DFT results

Q: What does HLE17 give for CaCsI₄Rb [I4mm, no. 107]?
A: The electron band mass is 0.90 m_0.

Task: estimate the PBEsol+D3(BJ) result for AlGeKO₄ [I4̄, no. 82].
Answer: electron band mass 0.48 m_0

Task: estimate the HSE06+D3(BJ) result for GaIn₃S₂Te₂ [Cm, no. 8] (remark: doubtful).
Answer: electron band mass 0.20 m_0

Q: What does r²SCAN+rVV10 give for BiSSb₃Te₅ [R3m, no. 160]?
A: The electron band mass is 0.16 m_0.

Task: estimate the optPBE-vdW result for Co₄P₄SSe₃ [R3, no. 146] (remark: doubtful).
Answer: electron band mass 5.32 m_0

Task: estimate the MGGAC result for AgCs₂I [P4/mmm, no. 123].
Answer: electron band mass 0.48 m_0

Task: estimate the r2SCAN result for S₅Sr₆Te [C2/m, no. 12] (remark: doubtful).
Answer: electron band mass 0.42 m_0

Q: What does PBEsol give for Br₆IrLiRb₂ [P3̄m1, no. 164]?
A: The electron band mass is 0.92 m_0.

Task: estimate the r2SCAN result for Ca3MoO6 [R-3].
Answer: electron band mass 1.84 m_0

Task: estimate the PBEsol result for MgNa₂Se₄Si [I4̄2m, no. 121].
Answer: electron band mass 0.19 m_0

Task: estimate the r2SCAN result for AlGaSSe₂ [Cc, no. 9] (remark: doubtful).
Answer: electron band mass 0.30 m_0

Q: What does HSE06+D3(BJ) give for HfS₅TeTiZr [P1, no. 1] (remark: doubtful)?
A: The electron band mass is 0.54 m_0.